DFT results

Q: What does r²SCAN give for SrAlGaB$_{2}$O$_{7}$ (space group R3, #146) (ε$_{biax}$ = +3% in the (0001) plane)?
A: The strain energy is 14.69 meV atom⁻¹ and the mean in-plane stress (negative in compression) is 5.491 GPa.

Task: estimate the rev-vdW-DF2 result for In2Au3Sb5 (space group R3m).
Answer: computed band gap E$_{g}$ 0.0 eV

Task: estimate the rSCAN result for Ti$_{3}$NbAl$_{4}$ (space group Pm, #6).
Answer: density of states within about 0.4 eV of the Fermi energy 0.603 states/eV per atom

Q: What does MACE-MPA-0 (machine-learned potential) give for Hf$_{3}$ZrMo$_{6}$Cr$_{2}$ (space group R3m, #160)?
A: The cell volume per atom is 17 Å³/atom.